Computed values

Formula & System & Method & Remark & Isotropic hyperfine interaction constant of the ¹⁷O nucleus [MHz] & ¹⁷O hyperfine principal value (smallest in magnitude) [MHz] & Principal ¹⁷O hyperfine coupling constant of intermediate magnitude [MHz] & Oxygen-17 principal hyperfine parameter A of largest magnitude [MHz] \\
\hline
InGaZnO$_4$ (amorphous, low density, 5.24 g/cm³) & O atom (neighbours Zn at 2.05 Å (which has 4 O), Zn at 2.07 Å (3 O), In at 2.11 Å (5 O), In at 2.18 Å (6 O); 2.71 Å from the defect) at an O vacancy holding two H (charge +1; as two H on metals; the missing O was bonded to 2 Ga and 2 Zn; nearest metals Ga at 1.8 Å, Zn at 2.1 Å, Ga at 2.7 Å, Zn at 3.0 Å and Zn at 3.6 Å) & r2SCAN & a learned potential made the glass; the structure isn't a minimum in HSE06; this form is never the stable one in HSE06 & -14.9 & -3.1 & -3.3 & -38.4 \\